Computed values

Crystal	Symmetry	Case	Theory	Result
tetragonal Fe2NiPd	P4/mmm	-	LDA	density of states within about 0.2 eV of the Fermi energy 0.626 states/eV per atom; spin polarization P close to the Fermi level -38.74 %; largest on-site spin moment 2.674 Bohr magnetons
trigonal Ba2NiAg3Si2	P3m1	under 2 GPa pressure	r²SCAN+SOC	density of states within about 0.2 eV of the Fermi energy 0.414 states/eV per atom